Computed values

Calculations on indium (In) (space group I-43d) (-3% biaxial strain in (001), no Poisson relaxation) with WC (remark: doubtful: the k-mesh, or the interpolation on it, may be too coarse) yield a N(E) within ~0.2 eV of EF of 0.475 states/eV per atom.
Calculations on DyZnPO (space group R-3m) with DFT (PBEsol) yield a N(E) within ~0.2 eV of EF of 1.632 states/eV per atom, a spin polarization near the Fermi level of -96.20 % and a largest local magnetic moment (spin contribution) of 4.745 Bohr magnetons.